Simulation summary

| Crystal | Space group | Functional | Remark | Magnetic moment [Bohr magnetons per atom] |
|---|---|---|---|---|
| Ba2Zn2Te3F2 | I-4m2 | r2SCAN | - | 0.00 |
| (Se4S4)(Cl2)4 | I4, No. 79 | r2SCAN+D4 | - | 0.00 |
| Sr(OH)2·H2O | Pm, No. 6 | r2SCAN+rVV10 | - | 0.00 |
| KGaGeAs2 | P63mc, No. 186 | r2SCAN | - | 0.00 |
| MnCoSn4 | I422, No. 97 | r2SCAN | - | 0.00 |
| Ti2O3(SO4) | F222, No. 22 | HSE06 | - | 0.00 |
| RbClO4 (rubidium perchlorate) | P42/nmc, No. 137 | r2SCAN | - | 0.00 |
| DyBi2O4I | P4/mmm | PBE | 4f moments left out | 0.00 |
| PdRuF7 | P-1, No. 2 | r2SCAN+rVV10 | - | 0.00 |
| AgMg3InS5 | C2/m | r2SCAN | - | 0.00 |
| Ni4AlO8 | P-1 | r2SCAN+U | - | 0.23 |
| Sr2CoO3Cl | P4/nmm, No. 129 | PBE | - | 0.00 |
| MnSe (manganese monoselenide) | P-6m2, No. 187 | PBE | - | 0.00 |
| CaNiIn4 | Cmcm, No. 63 | r2SCAN | - | 0.00 |
| Ni5CdP3 | Cmcm, No. 63 | r2SCAN | - | 0.00 |
| BaFeAs2 | Imm2, No. 44 | r2SCAN | - | 0.00 |
| KMgH3 (potassium magnesium hydride) | Pm-3m, No. 221 | PBE | - | 0.00 |
| U4Os7Ge6 | Im-3m, No. 229 | PBE | - | 0.20 |
| chalcopyrite zinc silicon diarsenide | - | PBEsol | - | 0.00 |
| Lu2MoO4(SeO3)2 | P-1, No. 2 | r2SCAN | - | 0.00 |
| Ba2GaNbO6 | Fm-3m | r2SCANh | - | 0.00 |
| K2CuP | Cmcm, No. 63 | r2SCAN | - | 0.00 |
| PdPt3S4 | Pmmm | HSEsol | - | 0.00 |
| Cs2CaMgF6 | Fm-3m | HSE06 | - | 0.00 |